{"compound": "TaO5As", "space_group": "P4/n", "method": "r²SCAN, of the electrons alone, at long wavelengths", "RI": 2.004, "Δn": 0.028}